Computed values

Rb4KNaBi2 (space group P-6m2) by PET-OMAD-S (machine-learned potential) => compression modulus 11 GPa
YCo2NiGa4 (space group R-3m) by HSE06 hybrid DFT => compression modulus 120 GPa
Ni2ZnSi2 (space group C2/m) by HSE06 hybrid DFT => compression modulus 137 GPa
PdO2F (space group C222_1), at the lattice parameters of NiO2F by r2SCAN meta-GGA => compression modulus 264 GPa
C22H25Br2NO2S2Sn (space group P-1) by rVV10 => compression modulus 10 GPa
Ag2SrO2 (space group P-3m1) by r2SCAN meta-GGA => compression modulus 95 GPa
La6InGa2 (space group P-62m) by PET-OMat-S (machine-learned potential) => compression modulus 39 GPa
YSO (space group P1) by SevenNet-0 (machine-learned potential) => compression modulus 75 GPa
Fe6IrGa (space group R-3m) by PET-OMat-S (machine-learned potential) => compression modulus 142 GPa
MnTiCl6 (space group R-3) by DFT (PBEsol) => compression modulus 27 GPa
Fe2CrCSn (space group P4/mmm) by rVV10 (remark: doubtful) => compression modulus 178 GPa
Cd2Hg2SeTe3 (space group P3m1) by r2SCAN meta-GGA => compression modulus 42 GPa
NbW8 (space group I4/mmm) by GFN1-xTB (tight binding) => compression modulus 297 GPa
W2MoGe6 (space group C222) by DFT (PBEsol) => compression modulus 186 GPa
Fr2Pt2Br3Cl3 (space group R-3m) by PET-MAD-S 1.6 (machine-learned potential) => compression modulus 54 GPa
Ta5Cr4Mo (space group P4/mmm), at the lattice parameters of Ta5W4Mo by PET-OMat-S (machine-learned potential) => compression modulus 146 GPa
Ni2CuAl (space group P4/mmm) by r2SCAN meta-GGA => compression modulus 189 GPa
cubic CsPbCl3 by DFT-LDA => compression modulus 31 GPa; vs experimental value: bulk modulus = 20.5 GPa (cubic perovskite, 323 K, adiabatic, from single-crystal constants, pulse ultrasonic elastic constants)
MoGe2 (space group Pnma) by r2SCAN meta-GGA => compression modulus 172 GPa
MnIrNiAl (space group Pmmm) by DFT (PBEsol) => compression modulus 206 GPa
Hf2SnTe6 (space group C2/m) by r2SCAN+D3(BJ) => compression modulus 25 GPa
CrCu2 (space group I4/mmm) by MACE-MPA-0 (machine-learned potential) (remark: not the ground state) => compression modulus 138 GPa
Fe5Pd (space group P-3m1) by EAM (force field) => compression modulus 121 GPa
Co2CuAl (space group P4/mmm) by EAM (force field) => compression modulus 88 GPa
WGe2 (space group P6_222) by DFT (PBEsol) => compression modulus 190 GPa
ZrW2MoC4 (space group C2/m) by MACE-MPA-0 (machine-learned potential) => compression modulus 283 GPa
RbLiHgTe2 (space group I-4m2) by r2SCAN meta-GGA => compression modulus 20 GPa
Mg2Au2Ga (space group Fdd2) by PET-MAD-S 1.6 (machine-learned potential) => compression modulus 68 GPa
Sc5TiRu8In2 (space group P2/m) by r2SCAN meta-GGA => compression modulus 167 GPa
AgAlS2 (space group P3m1) by r2SCAN meta-GGA => compression modulus 85 GPa
Hf5ZrSe3 (space group R3), at the lattice parameters of Hf5ZrS3 by DFT (PBEsol) => compression modulus 171 GPa
Rb2CaSe2O8 (space group R-3m), on the lattice of Rb2PbSe2O8 by DFT (PBEsol) => compression modulus 31 GPa